PBEsol+DMFT gives Ti2AlC [R-3m] a highest long-lived on-site d-electron moment in the paramagnetic (PM) phase of 0.039 μ_B, a max. instantaneous d moment of 1.552 μ_B and a quasiparticle mass renormalization of 1.100.